First-principles data

## AlC2Nb4 (R-3m, no. 166)
PET-MAD-S 1.6 (machine-learned potential) results
shear modulus (Hill average): 84.29 GPa
Young's modulus (Hill average): 219.6 GPa
elastic constant C11: 332.8 GPa
elastic constant C12: 99.67 GPa
elastic constant C13: 135.1 GPa
elastic constant C33: 264.3 GPa

## VSeTe (P3m1)
rVV10 results
remark: doubtful: the cell is unstable against strain in DFT
shear modulus (Hill average): 15.36 GPa
Young's modulus (Hill average): 40.19 GPa
elastic constant C11: 68.70 GPa
elastic constant C12: 34.48 GPa
elastic constant C13: 19.59 GPa
elastic constant C33: 43.63 GPa

## Ag3InSb2 (Cmcm, no. 63)
PET-OMAD-S (machine-learned potential) results
shear modulus (Hill average): 13.82 GPa
Young's modulus (Hill average): 38.87 GPa
Poisson's ratio (Hill average): 0.406
longitudinal speed of sound in a polycrystal: 3.241 km/s
transverse speed of sound in a polycrystal: 1.288 km/s
elastic Debye temperature: 153.6 K

## Bi2CoHf4Zr2 (Amm2, no. 38)
MACE-MPA-0 (machine-learned potential) results
shear modulus (Hill average): 51.61 GPa
Young's modulus (Hill average): 134.4 GPa
Poisson's ratio (Hill average): 0.302
longitudinal speed of sound in a polycrystal: 3.947 km/s
transverse speed of sound in a polycrystal: 2.101 km/s
elastic Debye temperature: 250.7 K

## CaCuMg5Zn (C2/m, no. 12)
MACE-MPA-0 (machine-learned potential) results
shear modulus (Hill average): 14.98 GPa
Young's modulus (Hill average): 39.38 GPa
highest zone-centre vibration of the computed cell: 260.4 cm⁻¹
energy relative to the Imm2 order: 1.391 meV/atom
Poisson's ratio (Hill average): 0.314
longitudinal speed of sound in a polycrystal: 4.558 km/s

## Sr3CaNi4O8 (Pm)
rigid-ion Morse (force field) results
shear modulus (Hill average): 53.38 GPa
Young's modulus (Hill average): 137.7 GPa
Poisson's ratio (Hill average): 0.289
longitudinal speed of sound in a polycrystal: 5.779 km/s
transverse speed of sound in a polycrystal: 3.145 km/s
elastic Debye temperature: 446.5 K

## Fe3Cu2Co2 (C2/m)
MACE-MPA-0 (machine-learned potential) results
shear modulus (Hill average): 46.62 GPa
Young's modulus (Hill average): 126.8 GPa
Poisson's ratio (Hill average): 0.360
longitudinal speed of sound in a polycrystal: 5.053 km/s
transverse speed of sound in a polycrystal: 2.361 km/s
elastic Debye temperature: 348.6 K

## ilmenite-type magnesium metastannate (R-3, no. 148)
r²SCAN results
shear modulus (Hill average): 85.87 GPa
Young's modulus (Hill average): 219.0 GPa
elastic constant C11: 310.4 GPa
elastic constant C12: 130.0 GPa
elastic constant C13: 86.98 GPa

## Cd5Hg2S4Se3 (R3m, no. 160)
PET-OMAD-S (machine-learned potential) results
shear modulus (Hill average): 14.80 GPa
Young's modulus (Hill average): 40.77 GPa
elastic constant C11: 75.90 GPa
elastic constant C12: 48.79 GPa
elastic constant C13: 39.80 GPa
elastic constant C33: 88.33 GPa

## CHfN3Ti3 (P4/mmm, no. 123)
PET-OMat-S (machine-learned potential) results
shear modulus (Hill average): 162.5 GPa
Young's modulus (Hill average): 401.3 GPa
elastic constant C11: 531.0 GPa
elastic constant C12: 127.5 GPa
elastic constant C13: 119.3 GPa
elastic constant C33: 477.2 GPa

## Br2HTl (I4/mcm, no. 140)
WC results
shear modulus (Hill average): 7.63 GPa
Young's modulus (Hill average): 20.29 GPa
elastic constant C11: 33.60 GPa
elastic constant C12: 20.33 GPa
elastic constant C13: 15.26 GPa

## As2CoRh (P-3m1, no. 164)
PET-OMat-S (machine-learned potential) results
shear modulus (Hill average): 50.81 GPa
Young's modulus (Hill average): 136.6 GPa
energy relative to the P21/m structure: 43.87 meV/atom
Poisson's ratio (Hill average): 0.344
longitudinal speed of sound in a polycrystal: 4.993 km/s
transverse speed of sound in a polycrystal: 2.435 km/s

## MoC (P63/mmc), on the lattice of MoN
PET-OMat-S (machine-learned potential) results
shear modulus (Hill average): 240.7 GPa
Young's modulus (Hill average): 600.8 GPa
Poisson's ratio (Hill average): 0.248
longitudinal speed of sound in a polycrystal: 9.001 km/s
transverse speed of sound in a polycrystal: 5.211 km/s
elastic Debye temperature: 796.3 K
experiment: unstrained MoC (phase not stated): Poisson's ratio = 0.2038 (298 K, sample density 7.60 g/cm3, not fully dense), Debye temperature = 620 K

## CaCl2HgO2Pb (Cm, no. 8)
GGA-PBEsol results
shear modulus (Hill average): 17.47 GPa
Young's modulus (Hill average): 46.66 GPa
Poisson's ratio (Hill average): 0.335
longitudinal speed of sound in a polycrystal: 3.313 km/s
transverse speed of sound in a polycrystal: 1.649 km/s

## Mo4TaZr (Cmmm, no. 65)
PET-OMat-S (machine-learned potential) results
shear modulus (Hill average): 80.32 GPa
Young's modulus (Hill average): 213.1 GPa
Poisson's ratio (Hill average): 0.326
longitudinal speed of sound in a polycrystal: 5.404 km/s
transverse speed of sound in a polycrystal: 2.743 km/s
elastic Debye temperature: 355.9 K

## AlAu2GaO4 (R-3m, no. 166), lattice fixed to that of Ag2AlGaO4
GGA-PBEsol results
shear modulus (Hill average): 67.34 GPa
Young's modulus (Hill average): 180.5 GPa
elastic constant C11: 294.1 GPa
elastic constant C12: 107.5 GPa
elastic constant C13: 112.6 GPa